Q: What does DFT (r2SCAN) give for NbTi2CN2 (110) [I4mm, No. 107] (10.7 Å thick layer)?
A: The work function φ is 3.1 eV.

Q: What does DFT (PBEsol) give for InAg3 (100) [Pmmn, No. 59] (7.1 Å thick layer)?
A: The work function φ is 4.6 eV.

Task: estimate the MS-PBEl result for the (001) surface of Sr2Au [Pnnm] (11.2 Å film).
Answer: work function φ 2.6 eV

Q: What does HSEsol give for a (100) film of NiHfAs2 (about 10 Å thick (on the ordered crystal's own axes))?
A: The work function φ is 4.5 eV.

Task: estimate the rev-vdW-DF2 result for NiIrBaAs2 (100) [I-4m2, No. 119] (10.0 Å thick layer).
Answer: work function φ 3.7 eV

Task: estimate the DFT (PBEsol) result for Y3Sb2Te (10-10) [P-3m1, No. 164] (11.2 Å thick layer).
Answer: work function φ 3.8 eV

Q: What does TM give for a slab model of the (001) surface of MoTa4 (around 8 Å thick, {100} surface in the parent cubic setting)?
A: The work function φ is 4.1 eV.

Task: estimate the DFT (r2SCAN) result for the (100) surface of Mg4PdAl [I422] (16.8 Å film).
Answer: work function φ 3.6 eV